First-principles data

Crystal  Case  Theory  Remark  Transition level above valence band of amorphous Si3N4 (+1/0) [eV]
V_O+Cl near the SiO2-on-Si3N4 interface  0.2 Å into the a-Si3N4 from interface 1  r2SCAN  one site in one model; a metastable level in HSE06; the same calculation in HSE06 missed its lab check  1.73